Q: What does HISS give for an S vacancy with added F near the interface of amorphous HfO2 on monolayer WS2 (1.5 Å into the monolayer WS2 from interface 1) (remark: one site in one model; one charge is only metastable; includes a wider rearrangement of the stack; its depth differs with its charge; the same calculation in HSE06 missed its lab check)?
A: The transition level above valence band of monolayer WS2 (-2/-3) is 2.27 eV.